V_C near the SiO₂/4H-SiC(112̄0) interface, 6.9 Å into the 4H-SiC from interface 1, at a site bonded to 4 Si by HSE06 (remark: one site in one model) → net spin polarization N↑ − N↓ in charge state +2 0.00 μ_B, shortest Si–Si internuclear distance across the vacancy with defect charge q = +2 3.26 Å
interstitial H near the interface of SiO2 on the polar faces of Al0.25Ga0.75N, 3.6 Å into the amorphous SiO2 from interface 1, the metal face, (0001), of Al0.25Ga0.75N against SiO2, bonded to 1 O at charge +1, bonded to 1 Si at charge -1 by HSE06 (remark: one site in one model; the defect moves or rebonds away from this site) → net spin polarization N↑ − N↓ in charge state -1 0.00 μ_B, shortest bond distance from the H atom, to a neighbouring Si, charge state -1 1.468 Å, IAO charge on the hydrogen atom (q = -1) -0.19 e
one CO molecule on free-standing graphene with a hexagonal pore made by removing one C6 ring, dissociated and chemisorbed by r2SCAN+rVV10 (remark: one such state, which may not be the lowest; the spin state depends on the k-mesh) → magnetic moment from the integrated net spin density 2 μ_B, m_opp,max within the PAW sphere 0.53 μ_B, largest site-projected magnetic moment, absolute value within its PAW sphere 0.79 μ_B
N vacancy close to the Si(111)/Si₃N₄ interface, 4.5 Å into the amorphous Si3N4 from interface 1, at a site bonded to 3 Si by HSE06 (remark: one site in one model) → net spin polarization N↑ − N↓ in charge state +1 0.00 μ_B, shortest Si–Si internuclear distance across the vacancy with defect charge q = +1 2.39 Å
interstitial H near the HfO₂/GaN(0001) interface, 4.6 Å into the amorphous HfO2 from interface 2, the N face, (000-1), of GaN against HfO2, bonded to 1 O at charge +1, bonded to 3 Hf at charge -1 by HSE06 (remark: one site in one model; the H stays a proton, with its electrons on the stack's own atoms) → net spin polarization N↑ − N↓ in charge state 0 1 μ_B, shortest bond distance from the H atom, to a neighbouring O, charge state 0 0.971 Å, IAO charge on the hydrogen atom (q = 0) 0.37 e, peak single-atom spin from Hirshfeld population analysis, on Hf, in the 0 charge state 0.28 μ_B
near-interfacial O_i defect in an a-HfO₂/a-Al₂O₃ stack, 0.1 Å into the amorphous Al2O3 from interface 2, bonded to 1 Al + 2 Hf + 1 O at charge 0, bonded to 1 Al + 2 Hf at charge -2 by HSE06 (remark: one site in one model) → net spin polarization N↑ − N↓ in charge state -1 1 μ_B, shortest bond distance from the O atom, to a neighbouring Al, charge state -1 2.008 Å, IAO charge on the oxygen atom (q = -1) -0.58 e, peak single-atom spin from Hirshfeld population analysis, on O, in the -1 charge state 0.49 μ_B
As dangling bond (backed by two Ga) with S in place of the As near the interface of Al2O3 on As-terminated GaAs(001), 0.7 Å into the GaAs from interface 1, the upper As-terminated (001) face of GaAs against Al2O3 by HSE06 (remark: one site in one model) → net spin polarization N↑ − N↓ in charge state +1 1 μ_B, shortest bond distance from the S atom, to a neighbouring Ga, charge state +1 2.286 Å, IAO charge on the sulfur atom (q = +1) -0.40 e, peak single-atom spin from Hirshfeld population analysis, on As, in the +1 charge state 0.67 μ_B
near-interfacial O_i defect in an a-HfO₂/a-InGaZnO₄ stack, 4.5 Å into the amorphous InGaZnO4 from interface 2, bonded to 2 O at charge +2, bonded to 1 In + 2 Zn at charge -2 by HSE06 (remark: one site in one model; the defect moves or rebonds away from this site; its depth differs with its charge) → net spin polarization N↑ − N↓ in charge state -2 0.00 μ_B, shortest bond distance from the O atom, to a neighbouring Zn, charge state -2 1.877 Å, IAO charge on the oxygen atom (q = -2) -1.16 e
near-interfacial O_i defect in an a-ZrO₂/a-SiO₂ stack, 0.6 Å into the amorphous ZrO2 from interface 1, bonded to 2 O at charge +2, bonded to 2 Si + 1 Zr at charge -2 by HSE06 (remark: one site in one model; the defect moves or rebonds away from this site; its depth differs with its charge) → net spin polarization N↑ − N↓ in charge state -2 0.00 μ_B, shortest bond distance from the O atom, to a neighbouring Si, charge state -2 1.607 Å, IAO charge on the oxygen atom (q = -2) -0.88 e
interstitial O near the interface of amorphous Al2O3 on β-Ga2O3(-201), 4.2 Å into the β-Ga2O3 from interface 1, bonded to 2 O at charge +2, bonded to 3 Ga at charge -2 by HSE06 (remark: one site in one model; its depth differs with its charge) → net spin polarization N↑ − N↓ in charge state +1 1 μ_B, shortest bond length of the O atom, to O, charge state +1 1.295 Å, IAO charge on the oxygen atom (q = +1) -0.14 e, peak single-atom spin from Hirshfeld population analysis, on O, in the +1 charge state 0.49 μ_B
Si dangling bond with N_3 back-bonding and an added O, near the Si₃N₄/Al₀.₂₅Ga₀.₇₅N interface on the polar faces, 1.0 Å into the amorphous Si3N4 from interface 2, the N face, (000-1), of Al0.25Ga0.75N against Si3N4 by HSE06 (remark: one site in one model; the passivant also bonds to other atoms) → net spin polarization N↑ − N↓ in charge state -1 0.00 μ_B, shortest bond distance from the O atom, to a neighbouring Si, charge state -1 1.651 Å, IAO charge on the oxygen atom (q = -1) -0.90 e
one Br atom on a suspended h-BN monolayer with an SW defect, the relaxed defect's two sides differ, and one is called the upper, where it lands from above by RPBE-D3(0) on r2SCAN+rVV10 geometries (remark: bonds of the sheet break open; new bonds form within the sheet; the atom heals the defect) → magnetic moment from the integrated net spin density 1 μ_B
Ge dangling bond (backed by two Si and one Ge) with B in place of the Ge near the interface of SiO2 on relaxed Si0.25Ge0.75(001), 1.4 Å into the Si0.25Ge0.75 from interface 1 by HSE06 (remark: one site in one model) → net spin polarization N↑ − N↓ in charge state -1 1 μ_B, shortest bond distance from the B atom, to a neighbouring Si, charge state -1 1.994 Å, IAO charge on the boron atom (q = -1) -0.68 e, peak single-atom spin from Hirshfeld population analysis, on B, in the -1 charge state 0.42 μ_B
an As vacancy with added NH near the interface of Al2O3 on As-terminated In0.5Ga0.5As(001), 1.1 Å into the In0.5Ga0.5As from interface 1, the upper As-terminated (001) face of In0.5Ga0.5As against Al2O3 by HSE06 (remark: one site in one model) → net spin polarization N↑ − N↓ in charge state +1 0.00 μ_B
O vacancy near the interface of Al₂O₃/SiO₂ on the (001) surface of Si, 1.4 Å into the amorphous SiO2 from interface 4, the lower (001) face of Si against SiO2, at a site bonded to 2 Si by HSE06 (remark: one site in one model) → net spin polarization N↑ − N↓ in charge state +1 1 μ_B, shortest Si–Si internuclear distance across the vacancy with defect charge q = +1 4.29 Å, peak single-atom spin from Hirshfeld population analysis, on Si, in the +1 charge state 0.66 μ_B
indium-vacancy–hydrogen complex near the interface of an amorphous HfO₂ film on amorphous In₂O₃, 0.8 Å into the amorphous In2O3 from interface 1 by HSE06 (remark: one site in one model) → net spin polarization N↑ − N↓ in charge state -1 1 μ_B, shortest bond distance from the H atom, to a neighbouring O, charge state -1 0.969 Å, IAO charge on the hydrogen atom (q = -1) 0.40 e, peak single-atom spin from Hirshfeld population analysis, on O, in the -1 charge state 0.72 μ_B
interstitial H near the pseudomorphic In₀.₅Ga₀.₅P/GaAs(001) interface, 5.3 Å into the In0.5Ga0.5P from interface 1, bonded to 1 P at charge +1, bonded to 1 Ga at charge -1 by HSE06 (remark: one site in one model; its depth differs with its charge) → net spin polarization N↑ − N↓ in charge state -1 0.00 μ_B, shortest bond distance from the H atom, to a neighbouring Ga, charge state -1 1.690 Å, IAO charge on the hydrogen atom (q = -1) -0.21 e
La substituting for Al near the a-Al₂O₃/a-InGaZnO₄ interface, 0.7 Å into the amorphous InGaZnO4 from interface 2, at a site bonded to 4 O by HSE06 (remark: one site in one model) → net spin polarization N↑ − N↓ in charge state 0 0.00 μ_B, shortest bond distance from the La atom, to a neighbouring O, charge state 0 2.227 Å, IAO charge on the lanthanum atom (q = 0) 1.26 e
near-interfacial O_i defect in an a-SiO₂/a-InGaZnO₄ stack, 4.7 Å into the amorphous InGaZnO4 from interface 1, bonded to 1 In + 1 O + 1 Zn at charge +2, bonded to 1 Ga + 1 In + 1 Zn at charge -2 by HSE06 (remark: one site in one model) → net spin polarization N↑ − N↓ in charge state -2 0.00 μ_B, shortest bond distance from the O atom, to a neighbouring Ga, charge state -2 1.915 Å, IAO charge on the oxygen atom (q = -2) -0.97 e
Nb on W's site beside O on Se's site in free-standing monolayer 2H-WSe2 by HSE06 (remark: such sites, shapes and spins missed their lab check) → N_↑ − N_↓ (q = +1) 0.0 μ_B, minimum Nb–O distance for defect charge +1 2.01 Å, Bader (QTAIM) charge of the Nb atom, q = +1 1.68 e, minimum O–Nb distance for defect charge +1 2.01 Å, Bader (QTAIM) charge of the O atom, q = +1 -1.18 e, N_↑ − N_↓ (q = 0) 1 μ_B
interstitial O atom near the interface of a SiO₂ layer on Si(110), 1.7 Å into the Si from interface 1, bonded to 2 Si at charge 0, bonded to 2 Si at charge -2 by HSE06 (remark: one site in one model; its rebonding leaves an atom further out short of a bond; its depth differs with its charge) → net spin polarization N↑ − N↓ in charge state -1 1 μ_B, shortest bond distance from the O atom, to a neighbouring Si, charge state -1 1.641 Å, IAO charge on the oxygen atom (q = -1) -0.92 e, peak single-atom spin from Hirshfeld population analysis, on Si, in the -1 charge state 0.47 μ_B